Computed values

According to VASP (PBEsol), the Y-segregated Σ5(310) GB in Rh has a mean solute segregation energy of -2.42 eV per solute, an energy of segregation of the least tightly bound solute of -2.42 eV and an excess free volume per unit boundary area of 1.19 Å. According to PBE, the Nb Σ3(112) grain boundary with two C atoms has a mean solute segregation energy of -0.501 eV per solute, a grain-boundary embrittlement energy E_emb of -0.281 eV per solute and an energy of segregation of the least tightly bound solute of -0.643 eV.